We ran r²SCAN on Nb (Im-3m) (shear plane (110), shear direction [001], remaining stresses zero) (remark: the structure may change to another form before the highest stress; past the first instability in r2SCAN) and found that its shortest Nb–Nb bond length at peak stress among bonds present in the unstrained crystal is 2.62 angstrom and its length of the longest original Nb–Nb bond at the stress maximum is 3.56 angstrom.